Crystal; Case; Method; Remark; Energy relative to the polar form [meV per 4-atom cell]
PbGeSSe monolayer of the SnS structure type whose top side carries Ge and S and whose bottom side carries Pb and Se; in a form that is relaxed from a start with the two planes slid opposite ways, and the metals close together between the chalcogens, on the polar form's lattice; r2SCAN; not checked against measurements; 196.57